Q: What does harmonic transition-state theory on rev-vdW-DF2 give for the reaction Mo(PhEt)2* → Mo(PhEt)* + PhEt* on Mo(321) precovered with 0.6 PhEt per nm² (1.67 nm² cell, PhEt: ethylbenzene) (remark: this method missed its lab check on clean surfaces' barriers; an adsorbate's ring lies on the surface, and has nearly left its metal; may be too fast, as any rise to the separated fragments isn't counted)?
A: The log10(k$_f$/s⁻¹) at 200 °C is 8.7, the log10(k$_f$/s⁻¹) at 300 °C is 9.5 and the log10(k$_f$/s⁻¹) at 400 °C is 10.1.

Task: estimate the harmonic transition-state theory on rev-vdW-DF2 result for COOH(a) → COH(a) + O(a) on the Ir(100) facet (remark: this method missed its lab check on barriers).
Answer: log10(k$_f$/s⁻¹) at 200 °C 4.6, log10(k$_f$/s⁻¹) at 300 °C 6.0, log10(k$_f$/s⁻¹) at 400 °C 7.0 and log10 of the reverse rate constant in s⁻¹ at 300 °C, per site at unit coverages 6.6

Q: What does harmonic transition-state theory on rev-vdW-DF2 give for the reaction Ru(Me-amd)2(CO)2* → Ru(Me-amd)2(CO)* + CO* on Ru(0001) precovered with 4.4 C2H5 per nm² (1.59 nm² cell, Me-amd: N,N'-dimethylacetamidinate) (remark: this method missed its lab check on clean surfaces' barriers; the layer rearranges into a higher form than its reference, and a lower one may exist; the barrier may be too high, as the path starts above the reactants' lowest state; the search may have missed a lower arrangement of the layer; may be too fast, as any rise to the separated fragments isn't counted)?
A: The log10(k$_f$/s⁻¹) at 200 °C is 6.1, the log10(k$_f$/s⁻¹) at 300 °C is 7.3 and the log10(k$_f$/s⁻¹) at 400 °C is 8.1.

Q: What does harmonic transition-state theory on optB88-vdW//rev-vdW-DF2 give for the reaction Al(CH3CH(CH2)CH3)3I* + Cu* → Al(CH3CH(CH2)CH3)2I* + Cu(CH3CH(CH2)CH3)* on Al/Cu-terminated θ-CuAl2(101) (remark: the same calculation in rev-vdW-DF2 missed its lab check on barriers)?
A: The log10 of the forward rate constant in s⁻¹ at 200 °C, per site at unit coverages is 4.2, the log10 of the forward rate constant in s⁻¹ at 300 °C, per site at unit coverages is 5.6 and the log10 of the forward rate constant in s⁻¹ at 400 °C, per site at unit coverages is 6.7.

Task: estimate the harmonic transition-state theory on rev-vdW-DF2 result for bond cleavage in cyclo[C(CO)CHCHCHCH]* yielding cyclo[CCHCHCHCH]* and CO* on the Rh(100) slab (remark: this method missed its lab check on barriers).
Answer: log10(k$_f$/s⁻¹) at 200 °C 5.4, log10(k$_f$/s⁻¹) at 300 °C 6.8, log10(k$_f$/s⁻¹) at 400 °C 7.9, log10 of the reverse rate constant in s⁻¹ at 300 °C, per site at unit coverages 4.6 and common logarithm of the reaction probability per molecule striking the surface from the gas at 300 °C 0.0

Q: What does harmonic transition-state theory on optB88-vdW//rev-vdW-DF2 give for the reaction Ru(C2H5)Cl3* + H* → RuCl3* + C2H6* on the Al/Ru-terminated RuAl(110) surface (remark: the same calculation in rev-vdW-DF2 missed its lab check on barriers; the saddle is only one stage's, and another may be higher; DFT didn't follow the whole path)?
A: The log10 of the forward rate constant in s⁻¹ at 200 °C, per site at unit coverages is 4.7, the log10 of the forward rate constant in s⁻¹ at 300 °C, per site at unit coverages is 6.3, the log10 of the forward rate constant in s⁻¹ at 400 °C, per site at unit coverages is 7.4 and the log10 of the reverse rate constant in s⁻¹ at 300 °C, per site at unit coverages is 9.7.